| Crystal | Space group | System | Functional | Remark | Fermi-contact hyperfine coupling a for silicon-29 [MHz] | A_dip(²⁹Si) (A∥ = A_iso + 2A_dip) [MHz] |
|---|---|---|---|---|---|---|
| diamond cubic Si | Fd-3m | In on Si's site next to Zn on Si's site, charge 0, spin 1/2, about Cs symmetry, nucleus: Si with 3 Si at 2.33 to 2.37 Å and 1 Zn at 2.38 Å, with the most spin, mean of 2 alike | r2SCAN on HSE06 geometries | the cell is far too small for this state; the isotropic part lacks core polarization | -32.0 | -12.5 |
| 4H-silicon carbide | - | nitrogen–vacancy defect pair (N_{C}–V_{Si}), 4H polytype, charge 0, spin 3/2, on the hexagonal site of C and the quasi-cubic site of Si, about Cs symmetry, nucleus: Si with 4 C at 1.84 to 1.89 Å, 1.84 Å from the atom with the most spin, mean of 2 alike | hybrid DFT (HSE06) | a state with opposed spins is lower; not HSE06's ground state; the isotropic part lacks core polarization | 11.6 | 0.11 |
| β-silicon nitride | - | vacancy–hydrogen defect pair (V_{N}–H_{i}), charge +1, spin 1/2, on the N site with 3 Si at a mean 1.73 Å, about Cs symmetry, nucleus: Si with 1 H at 1.54 Å and 3 N at 1.70 to 1.71 Å, 3.38 Å from the atom with the most spin | PBEsol on HSE06 geometries | this charge is never the stable one; the isotropic part lacks core polarization | -247 | -21.8 |
| alpha-quartz silica | - | arsenic–carbon defect pair (As_{Si}–C_{O}), charge 0, spin 1/2, about C1 symmetry, nucleus: Si with 3 O at 1.60 to 1.63 Å and 1 C at 1.85 Å, 1.85 Å from the atom with the most spin | hybrid DFT (HSE06) | the isotropic part lacks core polarization | 48.1 | -2.07 |